First-principles data

HfZrO4 in Pc, (v_O–Si_Hf) defect complex, polar orthorhombic phase, Hf and Zr in alternate (001) planes, charge -1, at a 3-fold site of O, C1 symmetry / r²SCAN / average Si–O bond length over 2 bonds to the defect Si: 1.723 Å / net spin magnetic moment: 1 μB
HfO2 in Pca2_1, Si_Hf, charge 0, C1 symmetry / r²SCAN / average Si–O bond length (2 bonds of the defect Si, 96-site supercell, single k-point): 1.752 Å / net spin magnetic moment: 0 μB